Calculated properties

[rev-vdW-DF2] cyclo[C(CH2O)CHCHCHCH]_ads → cyclo[C(CH2)CHCHCHCH]_ads + O_ads at the iridium (100) surface (remark: this method missed its lab check; the barrier may be too low, as DFT didn't follow the whole path): activation barrier from the adsorbed reactant = 0.87 eV
[optB88-vdW//rev-vdW-DF2] step CH3CH2OH* → CH3CHOH* + H* on TMM-precovered Ru(0001) (2.9 TMM/nm²), 1.02 nm² cell, tmm: trimethylenemethane (remark: the same calculation in rev-vdW-DF2 missed its lab check on clean surfaces' barriers): activation barrier from the adsorbed reactant = 1.55 eV, reverse activation barrier from the separately adsorbed products = 0.85 eV, energy of the transition state relative to the gas-phase reactant = 1.14 eV
[optB88-vdW//rev-vdW-DF2] the reaction HCOOH* → HCO* + OH* on Rh(111) precovered with 9.9 F per nm², 1.01 nm² cell (remark: the same calculation in rev-vdW-DF2 missed its lab check on clean surfaces' barriers; the layer rearranges into a higher form than its reference, and a lower one may exist): activation barrier from the adsorbed reactant = 1.97 eV, reverse activation barrier from the separately adsorbed products = 0.84 eV, energy of the transition state relative to the gas-phase reactant = 0.46 eV
[rev-vdW-DF2] the reaction Co(CH2CHCH2)(CO)3* → Co(CO)3* + CH2CHCH2* on Si-terminated CoSi2(111) precovered with 5.4 CH3 per nm², 1.49 nm² cell (remark: this method missed its lab check on clean surfaces' barriers; the surface itself rearranges; the barrier may be far too high, as the path may not begin at the reactant's lowest pose; a lower path may have been missed): activation barrier from the adsorbed reactant = 2.11 eV
[RPBE//rev-vdW-DF2] the reaction Mo(CO)6* → Mo(CO)5* + CO* on Mo(321) precovered with 10.8 O per nm², 1.67 nm² cell (remark: an adsorbed state may be short-lived; the layer rearranges into a higher form than its reference, and a lower one may exist; the reactant is unbound in this method, so this means little): activation barrier from the adsorbed reactant = 2.61 eV
[rev-vdW-DF2] reaction SiBr* → Br* + Si* on Si-terminated Mo5Si3(110) (remark: this method missed its lab check): activation barrier from the adsorbed reactant = 0.75 eV
[rev-vdW-DF2] chlorine transfer to the surface (SiCl4* → SiCl3* + Cl*) on Si-terminated NbSi2(10-12) with an initial Si adatom density of 13.7 nm⁻², simulation cell of 1.53 nm² in the surface plane (remark: this method missed its lab check on clean surfaces' barriers; the layer has a lower arrangement that the search missed): activation barrier from the adsorbed reactant = 0.36 eV, energy of the transition state relative to the gas-phase reactant = -0.10 eV
[optB88-vdW//rev-vdW-DF2] surface step Al(C2H5)2Cl* → Al(C2H5)Cl* + C2H5* on aluminum/copper-terminated θ-CuAl2(101) (remark: the same calculation in rev-vdW-DF2 missed its lab check; the saddle is mainly another motion than the bond's breaking): activation barrier from the adsorbed reactant = 0.45 eV, energy of the transition state relative to the gas-phase reactant = -1.08 eV
[r²SCAN+rVV10//rev-vdW-DF2] Al(CH3)2Cl* → Al(CH3)Cl* + CH3* on Cl-precovered (6.6 nm⁻²) Al/Co-terminated CoAl(110), simulation cell of 0.91 nm² in the surface plane (remark: the same calculation in rev-vdW-DF2 missed its lab check on clean surfaces' barriers; the energy of spin polarization is rev-vdW-DF2's; an adsorbed state may be short-lived; the program warned about an electronic state; the layer rearranges into a higher form than its reference, and a lower one may exist; the slab's lower magnetic state isn't used): activation barrier from the adsorbed reactant = 0.37 eV
[RPBE//rev-vdW-DF2] CF2C(O)CHC(CF)O* → CC(O)CHC(CF2)O* + F*, Al/Cu-terminated η2-CuAl(001), axes b < c < a: activation barrier from the adsorbed reactant = 0.37 eV
[optB88-vdW//rev-vdW-DF2] dissociation of adsorbed TiF4 into TiF3* and F* on Al-terminated Al3Ti(110) bearing 5.7 C2H5 per nm², simulation cell of 1.4 nm² in the surface plane (remark: the same calculation in rev-vdW-DF2 missed its lab check on clean surfaces' barriers; the surface itself rearranges; the layer rearranges into a higher form than its reference, and a lower one may exist; an adsorbed state may be short-lived; the barrier may be too high, as the path starts above the reactants' lowest state; the saddle has no imaginary mode on a rigid slab): activation barrier from the adsorbed reactant = 0.79 eV
[r²SCAN+rVV10//rev-vdW-DF2] SiH2I2* → SiHI2* + H* on I-precovered, Si-terminated tetragonal WSi2(112) (5.6 I/nm²), simulation cell of 1.24 nm² in the surface plane (remark: the same calculation in rev-vdW-DF2 missed its lab check on clean surfaces' barriers; the surface itself rearranges; the layer has a lower arrangement that the search missed; the barrier may be too high, as the path starts above the reactants' lowest state; the layer rearranges into a higher form than its reference, and a lower one may exist; may include a further rebuilding of the surface; a lower path, on which other bonds change too, may exist): activation barrier from the adsorbed reactant = 2.51 eV